Ge2SiN4 [Pm] by PW91 → electron effective mass 0.34 m_0